Compound & System & Method & Remark & Common logarithm of the fraction of sites occupied by the intact molecule at equilibrium at 250 °C, disregarding reactions \\
\hline
clean W(110) & bis(cyclopentadienyl)dihydridomolybdenum adsorbed on a full inhibitor layer of aniline (bound by aniline → C6H6N* + ½ H2; 2.7 per nm²), less one molecule per cell,, 10 Pa gas pressure, 1.48 nm² cell & transition-state theory on rev-vdW-DF2//r2SCAN+rVV10 & not checked against measurements; with estimated vibrations & 0.0 \\